First-principles data

Ga2AlSb3 [P3m1], -1% biaxial strain in the (10-10) plane
functional: PBEsol
energy relative to the unstrained cell: 2.056 meV/atom
mean in-plane stress, positive in tension: -1.154 GPa

stannous fluoride (SnF₂) [P4₁2₁2, #92], -1% biaxial strain in the (110) plane
functional: PBE
remark: without LO-TO splitting
highest zone-center phonon frequency: 412 cm-1